Task: estimate the LDA result for KNa3Te2O6 (P-3) (remark: doubtful: it includes the strain energy of another functional's geometry).
Answer: ΔE_mix vs. P-3 K2TeO3 and P-3 Na2TeO3 17.91 meV per atom